DFT results

[B2GP-PLYP-D3(BJ)//ωB97X-D3(BJ)] the gas-phase dissociative ionization e⁻ + InH(NH2) → In(NH2)⁺ + H + 2 e⁻ (remark: not checked against measurements): thermochemical onset at 0 K = 8.78 eV
[r2SCAN+rVV10] low-cristobalite SiO2(101) carrying 4.9 single silanol (≡Si–OH) sites per nm², etch step (*O)3TiF + HF(g) + H2O(g) → (*O)2TiF2···*OH + H2O(g) (HF adding across the Ti-O back bond, with H2O as the proton's relay; Ti in place of the reacting Si atom), 1.63 nm² supercell: Ti-F distance at the transition state (a bond that the reaction forms) = 1.98 Å, O-H distance at the transition state (a bond that the reaction forms, shorter of two) = 1.07 Å, O-H distance at the transition state (a bond that the reaction forms, longer of two) = 1.64 Å, scissile F–H bond length in the transition structure = 1.34 Å, scissile O–H bond length in the transition structure = 1.01 Å
[r2SCAN-D4//ωB97X-D3(BJ)] electron-impact dissociative attachment of SnFI2 gas forming SnFI and I⁻ (remark: not checked against measurements): thermochemical onset at 0 K = -1.99 eV
[transition-state theory on rev-vdW-DF2//r2SCAN+rVV10] Ru(0001) (clean surface), tetrakis(dimethylamido)hafnium adsorbed on a full inhibitor layer of acetic acid (bound by AcOH → C2H3O2* + ½ H2; 7.6 per nm²), less one molecule per cell,, 1.57 nm² slab cell, gas phase at 10 Pa (remark: not checked against measurements; with estimated vibrations): log10 of the fractional coverage of physisorbed or chemisorbed intact molecules in equilibrium with the gas at 250 °C, not counting reactions = -11.2
[scalar-relativistic r2SCAN] single gas-phase pair of neutral Se and I atoms, lowest-lying state found, measured from the free-atom dissociation limit (remark: not checked against measurements): energy relative to the separated atoms at R = 0.3 Å = 10599.1 eV, energy relative to the separated atoms at R = 0.35 Å = 7213.3 eV, energy relative to the separated atoms at R = 0.4 Å = 5044.3 eV, energy relative to the separated atoms at R = 0.45 Å = 3554.5 eV, energy relative to the separated atoms at R = 0.5 Å = 2587.4 eV, energy relative to the separated atoms at R = 0.6 Å = 1477.5 eV
[optB88-vdW//rev-vdW-DF2] RuF4* → RuF3* + F* on I-precovered, Al-terminated RuAl(100) (4.7 I/nm²), 1.07 nm² surface supercell (remark: the same calculation in rev-vdW-DF2 missed its lab check on clean surfaces' barriers; the layer rearranges into a higher form than its reference, and a lower one may exist): ETS − EIS, with the adsorbed reactant as initial state = 0.78 eV, reverse activation barrier from the separately adsorbed products = 1.66 eV, ETS(covered) − ETS(clean), both relative to the gas phase = 1.60 eV
[LAK + Boltzmann transport with a constant mean free path] B2 LaMg [Pm-3m], r2SCAN structure (remark: the same calculation in r2SCAN missed its lab check): apparent carrier concentration from the magnitude of the mean Hall coefficient at 295 K = 7.35 ×10²² cm⁻³, 295 K Hall mobility per nm of MFP = 0.529 cm2/V·s
[r2SCAN+rVV10] one Co atom on free-standing graphene with a divacancy whose 4 rim atoms are replaced by O, where it lands, in a periodic sheet of 70 atoms: work function of the face carrying the atom = 4.12 eV
[r2SCAN+rVV10] amorphous Si3N4 surface with 4.3 NH2 nm⁻² and 4.3 NH nm⁻², diethyl disulfide adsorbed, 1.16 nm² surface unit cell (remark: not checked against measurements; one patch of a glass that a learned potential made; the slab has a lower form): E_ads of the molecule (negative = bound) = -0.73 eV
[LDA on r2SCAN+rVV10 geometries] Na in place of Li at the 180° domain wall on (11-20) in R3c LiNbO3, the Y wall, charge 0, defect at (0.25, 0.25, 0.25) of the non-polar parent's rhombohedral cell, one defect per 82 Å² of wall (remark: not checked against measurements): binding energy between defect and domain wall, Eb > 0 for attraction = 0.019 eV, absolute energy difference between the two domains = 0.003 eV
[GGA-PBEsol] wurtzite GaN with Yb on 25% of the cation sites, stress-free, one quasi-random Ga36Yb12N48 cell (remark: not checked against measurements): static dielectric constant perpendicular to c at fixed strain = 10.98, static dielectric tensor component ε33 at fixed strain = 13.28
[rev-vdW-DF2 with HSE06 band edges] 2H-molybdenum disulfide [No. 194], arsenic substituting for molybdenum, using elemental reference phases for the atomic chemical potentials (remark: not checked against measurements): formation energy for EF in the middle of the band gap = 4.90 eV, most stable charge state with the Fermi level at midgap = -1 e
[r2SCAN+rVV10 on rescaled rev-vdW-DF2 geometries] Al/Ir-terminated IrAl(110) with one Ir atom 0.3 Å below the surface replaced by Ru (remark: the same calculation in rev-vdW-DF2 missed its lab check on pure metals): substitution energy E_sub (Ru on the Ir site, elemental solid reference states) = 0.80 eV, E_segr from a like site at 4.4 Å depth to this site (negative if exothermic) = 0.65 eV
[PBE0-D3(BJ)/SMD//B3LYP-D4 with 12 explicit outer waters] the aqueous half-reaction [Ru(OH)5(H2O)]⁻ + H⁺ + e⁻ ⇌ [Ru(OH)4(H2O)2]⁻ (remark: the method's mean absolute error on like measurements is 0.19 V): standard redox potential (vs. SHE) = 0.53 V
[LC-ωPBE-D3(BJ)/SMD//B3LYP-D4 with no outer waters] aqueous conversion of [MoO2(PO4)(OH)(H2O)]²⁻ (distorted octahedral, singlet, ligand bound by 2 phosphoryl O) to [MoO3(HPO4)]²⁻ (tetrahedral, singlet, ligand bound by 1 phosphoryl O, protonated at phosphoryl O), balanced by liquid water; ligand, in any protonation state: phosphate (remark: not checked against measurements): standard ΔG at 25 °C = -17.6 kJ/mol
[HISS] N on O's site in amorphous In-Ga-Zn oxide (In:Ga:Zn = 1:2:1), mean over sites (remark: a learned potential made the glass; not checked against measurements, and a related check on crystals missed; a single hole may be bound too weakly): donor ionization energy (+/0) = 1.62 eV, transition level ε(0/-) measured down from the CBM = 1.23 eV, transition level ε(+/0) measured from the VBM = 2.04 eV, acceptor ionization energy (0/-) = 2.43 eV
[ωB97M-V//ωB97X-D3(BJ)] the gas-phase dissociative ionization e⁻ + tBu-dad → (CH3)2CNCHCHNC(CH3)3⁺ (rearranged) + CH3 + 2 e⁻, parent molecule: 1,4-di-tert-butyl-1,4-diazabutadiene: thermochemical onset at 0 K = 8.19 eV
[PBEsol ΔSCF on r2SCAN+rVV10 geometries] H–Si(100)(2×1) with one Si–H bond per dimer atom, Cl atom (in Cl3Ge; bonded to Ge; one of 3 alike) of reacted GeCl4 (split into Cl3Ge (on Si) and Cl (on Si)), at a coverage of 0.85/nm² (remark: its lab check passed, but had no case like this; other products may be lower): chlorine 2p3/2 ionisation energy referred to the adsorbate-free surface's vacuum level after calibration against a single measured line = 203.63 eV
[r2SCAN+rVV10] wurtzite GaN with Lu on 8.33% of the cation sites, (0001) film at +2% biaxial strain, one quasi-random Ga44Lu4N48 cell, uniform polarization reversal through the layered hexagonal structure: anion switching displacement relative to the cations (mean) = 1.185 Å, effective charge of an anion over its travel = -3.05 e
[HSE] zinc-blende indium phosphide [No. 216], interstitial arsenic (remark: a lower state may be missing; a charge may not be stable; the guest may have taken a host atom's site; this method missed its lab check): transition level ε(3+/+) measured from the VBM = 0.27 eV, transition level ε(3+/+) measured down from the CBM = 1.15 eV
[PBE0-D3(BJ)//ωB97X-D3(BJ)] the gas-phase ion-pair formation e⁻ + MoH2Cl4 → MoHCl4⁺ (rearranged) + H⁻ + e⁻ (remark: not checked against measurements; the neutral has a lower form): thermochemical onset at 0 K = 8.96 eV
[rev-vdW-DF2] adsorbed CCHCHCCCHO on Mo(111): shortest C–Mo bond length between adsorbate and surface = 2.05 Å, shortest O–Mo bond length between adsorbate and surface = 2.13 Å, maximum C–C bond distance in the adsorbate = 1.46 Å, d_C–O of the adsorbed species = 1.42 Å
[r2SCAN+rVV10] freestanding (100)-oriented cubic Fm-3m HfO2 thin film with a thickness of 6 cation layers, bare slab, symmetry preserved (remark: not checked against measurements; keeps its phase only while its symmetry is held; the k-mesh can miss a band edge): χ (bulk CBM, two-surface average) = 3.85 eV
[ωB97M-V//ωB97X-D3(BJ)] the gas-phase dissociative ionization e⁻ + GaH(NEtMe) → GaH + NEtMe⁺ (rearranged) + 2 e⁻ (remark: not checked against measurements): thermochemical onset at 0 K = 6.70 eV